amorphous Al$_{0.4}$Sn$_{0.3}$In$_{0.2}$Ga$_{0.1}$O$_{1.65}$
functional: r²SCAN with HSE06's shift
remark: a learned potential made the glass
calculated Tauc gap: 3.00 eV
refractive index at 633 nm: 1.920

amorphous Si$_{0.65}$Al$_{0.21}$Zr$_{0.14}$O$_x$N$_y$ (N/(N+O) = 0.51)
functional: r²SCAN with HSE06's shift
remark: a learned potential made the glass
calculated Tauc gap: 3.86 eV
refractive index at 633 nm: 1.930

amorphous As$_{28}$Se$_7$Te$_{65}$
functional: r²SCAN with HSE06's shift
remark: a learned potential made the glass; this method failed a lab check: Tauc gap, between like materials
calculated Tauc gap: 0.694 eV

amorphous Ge$_{25}$S$_{30}$Sb$_{32}$Te$_{13}$
functional: r²SCAN with HSE06's shift
remark: a learned potential made the glass; this method failed a lab check: Tauc gap, between like materials
calculated Tauc gap: 0.498 eV

amorphous Hf$_{0.52}$Al$_{0.4}$Ta$_{0.08}$O$_{1.84}$
functional: r²SCAN with HSE06's shift
remark: a learned potential made the glass
calculated Tauc gap: 5.27 eV
refractive index at 633 nm: 1.969

amorphous Sn$_{0.58}$In$_{0.36}$Al$_{0.06}$O$_{1.79}$
functional: r²SCAN with HSE06's shift
remark: a learned potential made the glass
calculated Tauc gap: 2.20 eV
refractive index at 633 nm: 2.083

amorphous Ti$_{0.74}$Si$_{0.26}$O$_2$
functional: r²SCAN with HSE06's shift
remark: a learned potential made the glass
calculated Tauc gap: 4.31 eV
refractive index at 633 nm: 2.089

amorphous Si$_{0.38}$B$_{0.25}$Al$_{0.21}$Ge$_{0.16}$O$_{1.77}$
functional: r²SCAN with HSE06's shift
remark: a learned potential made the glass
calculated Tauc gap: 5.97 eV
refractive index at 633 nm: 1.514

amorphous Si$_{0.92}$Al$_{0.08}$O$_x$N$_y$ (N/(N+O) = 0.77)
functional: r²SCAN with HSE06's shift
remark: a learned potential made the glass
calculated Tauc gap: 4.79 eV
refractive index at 633 nm: 1.949

amorphous Hf$_{0.52}$La$_{0.31}$Ti$_{0.17}$O$_{1.845}$
functional: r²SCAN with HSE06's shift
remark: a learned potential made the glass
calculated Tauc gap: 4.57 eV
refractive index at 633 nm: 2.116

amorphous Hf$_{0.58}$Si$_{0.27}$Al$_{0.15}$O$_{1.925}$
functional: r²SCAN with HSE06's shift
remark: a learned potential made the glass
calculated Tauc gap: 5.76 eV
refractive index at 633 nm: 1.868

amorphous Ge34Si30Te36
functional: r²SCAN with HSE06's shift
remark: a learned potential made the glass; this method failed a lab check: Tauc gap, between like materials
calculated Tauc gap: 0.634 eV

amorphous As$_{45}$S$_5$Se$_{33}$Te$_{17}$
functional: r²SCAN with HSE06's shift
remark: a learned potential made the glass; this method failed a lab check: Tauc gap, between like materials
calculated Tauc gap: 1.26 eV

melt-quenched amorphous GeO2-Ta2O5-PbO-La2O3 (17.2 mol% PbO, 16.6 mol% Ta2O5 and 6.1 mol% La2O3, balance GeO2)
functional: r²SCAN with HSE06's shift
remark: a learned potential made the glass
calculated Tauc gap: 4.56 eV
refractive index at 633 nm: 1.929

amorphous Ge$_{32}$Se$_{34}$Te$_{34}$
functional: r²SCAN with HSE06's shift
remark: a learned potential made the glass; this method failed a lab check: Tauc gap, between like materials
calculated Tauc gap: 0.845 eV

amorphous Ta$_{0.56}$Si$_{0.35}$Hf$_{0.09}$O$_{2.28}$
functional: r²SCAN with HSE06's shift
remark: a learned potential made the glass
calculated Tauc gap: 5.03 eV
refractive index at 633 nm: 1.857

amorphous As$_{23}$In$_7$Se$_{70}$
functional: r²SCAN with HSE06's shift
remark: a learned potential made the glass; this method failed a lab check: Tauc gap, between like materials
calculated Tauc gap: 1.48 eV

amorphous Ge30In12S58
functional: r²SCAN with HSE06's shift
remark: a learned potential made the glass; this method failed a lab check: Tauc gap, between like materials
calculated Tauc gap: 1.53 eV

amorphous Hf75Sc25 oxide
functional: r²SCAN with HSE06's shift
remark: a learned potential made the glass
calculated Tauc gap: 5.42 eV
refractive index at 633 nm: 2.086

amorphous Ta67Nb17La16 oxide
functional: r²SCAN with HSE06's shift
remark: a learned potential made the glass
calculated Tauc gap: 4.52 eV
refractive index at 633 nm: 2.086

amorphous Hf53Al37Nb10 oxide
functional: r²SCAN with HSE06's shift
remark: a learned potential made the glass
calculated Tauc gap: 4.47 eV
refractive index at 633 nm: 1.991

amorphous Si$_{0.77}$Ca$_{0.23}$O$_{1.77}$
functional: r²SCAN with HSE06's shift
remark: a learned potential made the glass
calculated Tauc gap: 6.80 eV
refractive index at 633 nm: 1.555

amorphous Ti67Nb18Si15 oxide
functional: r²SCAN with HSE06's shift
remark: a learned potential made the glass
calculated Tauc gap: 4.11 eV
refractive index at 633 nm: 2.225

amorphous Hf$_{0.82}$Al$_{0.13}$Y$_{0.05}$O$_x$N$_y$ (N/(N+O) = 0.2)
functional: r²SCAN with HSE06's shift
remark: a learned potential made the glass
calculated Tauc gap: 4.04 eV
refractive index at 633 nm: 2.196